First-principles data

PET-OMat-S (machine-learned potential) predicts that SnSb2Se2Te2 in R-3m has a volume of 29.0 Å³/atom.

PW91 gives PtPdSi (platinum palladium silicide) in F-43m a lowest optical phonon at the zone centre (negative if imaginary) of 167.4 cm⁻¹.

r2SCAN meta-GGA gives Ti3TaO8 (titanium tantalum oxide) in Immm a calculated band gap of 0.00 eV.

DFT (PBEsol) predicts that Cd2Zn6S7Se in P3m1 has an electron effective mass of 0.15 m_e.

SevenNet-l3i5 (machine-learned potential) gives the Fe-Co-Pt compound Fe8Co7Pt in P4/mmm a bulk modulus of 102 GPa.

PET-MAD-S 1.6 (machine-learned potential) predicts that a nanosheet of Ge2CO2 (remark: without LO-TO splitting) has a highest zone-center phonon of 840 cm-1.

DFT (PBE) predicts that AuCuMn2Sb2 in Cm (+0.5% uniaxial strain along [001]) has a volume of 20.6 Å³/atom.

DFT (PBE) predicts that TiRu3O8 (titanium ruthenium oxide) in P2/m (-3% biaxial strain in the (001) plane) has a density of states within about 0.4 eV of the Fermi level of 0.645 states/eV per atom.